Computed values

Q: What does rev-vdW-DF2 give for an ordered monolayer of the thiol C12H23F3S (R-SH → RS* + ½ H2, R = 12,12,12-trifluorododecyl) on pristine (111) facet of Cu (3.64 molecules/nm², 1 per cell) (remark: not checked against measurements; without the metal adatoms that real thiolates bind)?
A: The SAM formation energy per molecule vs the unfunctionalized surface and gas-phase precursor (negative if exothermic) is -2.10 eV and the energy change per unit area on reaction of the gas with the uncoated surface (negative if energy is released) is -7.7 eV/nm².